Calculations on the neutral point defect Sb_Ag in AgPd6Sb (space group P4/mmm) (32-atom supercell, elemental reference states) with HSE06 hybrid DFT (remark: doubtful: it includes the strain energy of another functional's geometry) yield a defect formation enthalpy ΔH_f of -2.12 eV.
Calculations on the neutral point defect Nb_Te in NbAg3Se2Te2 (space group Cmm2) (32-atom simulation cell) with r2SCAN+D3(BJ) yield a total spin moment per cell of 3 μB and a maximum local spin moment of 1.959 μB.